According to DFT-PBEsol, HgZn2Te3 (space group No. 9) has a conduction-band effective mass of 0.04 m0.

At the DFT-PBEsol level, SnPtS4 (space group No. 115) shows a conduction-band effective mass of 0.55 m0.

According to r2SCAN+D3(BJ), krypton (space group No. 194) has a conduction-band effective mass of 0.46 m0. In experiments on Kr (solid, Fm-3m), the electron mass is 0.5 m_e (from Wannier series of methyl iodide impurity, impurity absorption spectra).

According to DFT-HSE06, NaLiZnO2 (space group No. 156) (-1.2% uniaxial strain along [0001]) has a conduction-band effective mass of 0.32 m0.

At the DFT-HSE06 level, Al2Se3S2 (space group No. 8) (-1% uniaxial strain along [010]) shows a conduction-band effective mass of 0.61 m0.

According to DFT (LDA), Li7TaO6 (space group No. 146) (remark: doubtful: the differences between the cells may be largely numerical noise or rounding) has a conduction-band effective mass of 2.25 m0.

According to HISS, neptunium(III) fluoride (space group No. 176) has a conduction-band effective mass of 0.67 m0.

According to DFT (LDA), C10H18Br2Sb4Te2Sn (space group No. 2) has a conduction-band effective mass of 0.71 m0.